First-principles data

ScAl(BO$_{3}$)$_{2}$ [R$\bar{3}$], hole carriers by HSE06 + SOC → Seebeck coefficient (1e+18 cm⁻³ doping, 900 K) 868 uV/K, Seebeck coefficient (1e+19 cm⁻³ doping, 900 K) 670 uV/K, Seebeck coefficient (1e+20 cm⁻³ doping, 900 K) 472 uV/K, Seebeck coefficient (1e+21 cm⁻³ doping, 900 K) 281 uV/K